We ran harmonic transition-state theory on optB88-vdW//rev-vdW-DF2 on the conversion of adsorbed CH₃C(CH)C(CH₂)CH₃ and adsorbed oxygen into adsorbed CH₃C(C)C(CH₂)CH₃ and adsorbed OH on Ru(10-15) (remark: the same calculation in rev-vdW-DF2 missed its lab check on barriers) and found that its log10(k_f/s⁻¹) at 200 °C, per site at unit coverages is 2.6, its log10(k_f/s⁻¹) at 300 °C, per site at unit coverages is 4.4, its log10(k_f/s⁻¹) at 400 °C, per site at unit coverages is 5.7 and its log10 of the reverse rate constant in s⁻¹ at 300 °C, per site at unit coverages is 1.1.

When MoOF₄* dissociation to MoOF₃* + F* at the (110) surface of molybdenum is calculated with harmonic transition-state theory on optB88-vdW//rev-vdW-DF2 (remark: the same calculation in rev-vdW-DF2 missed its lab check on barriers; it probably has a faster way to split), the log10(k_f/s⁻¹) at 200 °C is 10.7, the log10(k_f/s⁻¹) at 300 °C is 11.0, the log10(k_f/s⁻¹) at 400 °C is 11.2, the log10 of the reverse rate constant in s⁻¹ at 300 °C, per site at unit coverages is 5.1 and the log10 of the reactive uptake coefficient per gas-surface collision at T = 300 °C is 0.0.